| Compound | Symmetry | Method | Remark | Energy of formation [eV per atom] |
|---|---|---|---|---|
| AuSbTe2 | R3m, no. 160 | DFT-PBE | - | -0.1 |
| In4Ga4As7P | Pm, no. 6 | DFT-r2SCAN | - | -0.4 |
| LaMnFeIr2As12 | P-1, no. 2 | DFT-r2SCAN | doubtful: it includes the strain energy of another functional's geometry | -0.5 |
| CoNi3H4 | Pm-3m, no. 221 | vdW-DF-cx | doubtful: it includes the strain energy of another functional's geometry | -0.1 |